First-principles data

Task: estimate the N12 result for the B2 YbIr (110) surface (9.3 Å thick film) (remark: doubtful: this method may have relaxed the cell to another structure than the given one).
Answer: mean density of states in a window of roughly ±0.2 eV centred on E_F 1.185 states/eV per atom

Task: estimate the HSE06 result for Rb2K2HClBr2 in P2/m, no. 10.
Answer: V/N 36 Å^3/atom